Calculated properties

crystal	system	functional	remark	result
amorphous Al2O3 with 7.2×10¹⁴ OH/cm²	reaction C8H17S* → C8H16 + SH* at a full inhibitor layer of 1-octanethiol (bound by OctSH + OH* → C8H17S* + H2O; 4.5 per nm²), 1.11 nm² cell	HSE06-D3(BJ)//r2SCAN+rVV10	r2SCAN+rVV10 missed its lab check on layers' densities and losses; one patch of a glass that a learned potential made; the slab has a lower form	activation barrier 2.35 eV; reaction energy excluding product desorption 1.05 eV; reaction energy ΔE, products fully separated 1.53 eV; energy of desorption of the volatile product 0.48 eV
H-covered 4H-SiC(000-1)	reaction SiH3(g) + H* → SiH4(g) (abstraction by a radical) at a surface C atom, 0.98 nm² cell	RPBE//r2SCAN+rVV10	r2SCAN+rVV10 missed its lab check on barriers	E_act (adsorbed reactants → TS) 0.60 eV; saddle-point energy relative to the reactant asymptote 0.65 eV; reverse barrier from the adsorbed products 0.22 eV; overall ΔE‡ including the desorption step (greatest rise from any state to any that follows it) 0.65 eV
Si(100)-2×1:H, with a single H on every dimer atom	reaction Si-H* + RuO4 → Si-(RuO4·H)*, 1.18 nm² cell	HSE06-D3(BJ)//r2SCAN+rVV10	r2SCAN+rVV10 missed its lab check on barriers; a lower path may exist; a lower, reacted state exists; an electron probably moves on adsorption	surface reaction barrier starting from the adsorbed state 0.12 eV
amorphous organosilicate dielectric (SiCOH) containing one -CH3 group per silicon atom (simulated as Si22C22O33H66)	reaction Si-CH3 + HCl → Si-Cl + CH4 of one molecule with one Si-CH3 bond, at the bond with the lowest transition state found	r2SCAN+rVV10	barely checked against measurements; the glass is a bond-switching model; probably about 0.2 eV too low, to judge by coupled cluster on molecules	transition-state energy above the molecule's lowest state beside the bond 1.50 eV
bare TiN(100) slab	reaction InCp → C5H4In* + H* (by C-H scission, on the surface's metal atoms; InCp = (cyclopentadienyl)indium), 1.16 nm² cell	rev-vdW-DF2//r2SCAN+rVV10	r2SCAN+rVV10 missed its lab check on barriers; its electronic state is in doubt	surface reaction barrier starting from the adsorbed state 1.65 eV; ΔE‡ relative to the separated reactants 0.99 eV
hydroxylated α-cristobalite SiO2(101) with 4.9 single silanols per nm²	etch step (*O)3Si(OH) + HF(g) → (*O)3SiF + H2O(g) (HF replacing OH), 1.63 nm² cell	RPBE//r2SCAN+rVV10	r2SCAN+rVV10 missed its lab check on barriers	E(TS) − E(adsorbed state) 1.30 eV; saddle-point energy relative to the separated reactants 0.90 eV; reverse barrier from the adsorbed products 1.34 eV
H-terminated Si(001)-(2×1)	reaction GeH4(g) + H* → GeH3* + H2(g) (exchange with a surface group; the molecule's Ge atom gives one of its own H atoms to the leaving group, and takes the surface's) at a surface Ge atom next to Ge, 2.36 nm² cell	ωB97M-V//r2SCAN+rVV10 with a CCSD(T) cluster correction	not checked against measurements; a lower path may exist	barrier height referenced to the adsorbed state 2.23 eV; ΔETS with reactants at infinite separation as reference 1.98 eV; reverse barrier from the adsorbed products 2.45 eV; Ea,overall incl. desorption (largest energy increase from any state to a later one) 2.23 eV
amorphous InGaZnO4 with 6.9 OH per nm²	reaction Hf(NMe2)4 → Hf(NMe2)3* + NMe2* (Hf(NMe2)4 = tetrakis(dimethylamido)hafnium), 1.16 nm² cell	r2SCAN+rVV10	this method missed its lab check on barriers; a lower, reacted state exists; crowded by its periodic images; one patch of a glass that a learned potential made; the saddle may be that of another motion; the slab has a lower form	surface reaction barrier starting from the adsorbed state 0.95 eV
ZnF2(110)	ligand transfer F* + SiCl2(CH3)2 → Cl* + SiFCl(CH3)2, which hands Cl to a top Zn atom (originally bonded to 5 F), 1.65 nm² cell	HSE06-D3(BJ)//r2SCAN+rVV10	r2SCAN+rVV10 missed its lab check on barriers	E(TS) − E(adsorbed state) 0.87 eV; saddle-point energy relative to the separated reactants -0.18 eV; reverse barrier from the adsorbed products 0.79 eV; Ea,overall (largest rise from any state to a later one, incl. desorption) 0.87 eV
AlN(10-10) passivated with NH2 on Al and H on N, one on each top-layer atom	reaction N-AlMeCl* + NH3 → N-AlCl(NH2)* + CH4 (co-reactant's ligand exchange; following N-H* + AlMe2Cl → N-AlMeCl* + CH4; the grafted Al is bonded to one N and one NH2 of the surface), 0.93 nm² cell	ωB97M-V//r2SCAN+rVV10	r2SCAN+rVV10 missed its lab check on barriers	barrier height referenced to the adsorbed state 1.82 eV; ΔETS with reactants at infinite separation as reference 1.39 eV; reverse barrier from the adsorbed products 2.67 eV; Ea,overall incl. desorption (largest energy increase from any state to a later one) 1.82 eV
β-Si3N4(0001) terminated with 6.0 NH2 and 6.0 NH groups per nm²	reaction N-H* + AlMe2Cl → N-AlMeCl* + CH4 (first ligand exchange), 1.50 nm² cell	rev-vdW-DF2//r2SCAN+rVV10	r2SCAN+rVV10 missed its lab check on barriers	barrier height referenced to the adsorbed state 1.33 eV; ΔETS with reactants at infinite separation as reference -0.27 eV; reverse barrier from the adsorbed products 1.17 eV
anatase TiO2(001) with a terminal hydroxyl coverage of 4.7 OH/nm²	reaction O-H* + O-Ti(NMe2)3* → (O)2Ti(NMe2)2* + HNMe2 (later ligand exchange; following O-H* + Ti(NMe2)4 → O-Ti(NMe2)3* + HNMe2; the grafted Ti is bonded to one O of the surface), 1.28 nm² cell	HSE06-D3(BJ)//r2SCAN+rVV10	r2SCAN+rVV10 missed its lab check on barriers; may be largely strain	activation energy from an intermediate 0.10 eV; reverse barrier from the adsorbed products 0.27 eV; Ea,overall incl. desorption (largest energy increase from any state to a later one) 0.23 eV